First-principles data

Formula & System & Functional & Remark & Cumulative average reaction energy up to this coverage, starting from zero [eV] \\
\hline
Ge(111), with one H on each top Ge atom, after replacing 4.8 H per nm² by Br & reaction H(surface) + 1/2 Br2(g) → Br(surface) + 1/2 H2(g), 1.25 nm² cell & RPBE//r2SCAN+rVV10 & r2SCAN+rVV10 missed its lab check on metals & -1.07 \\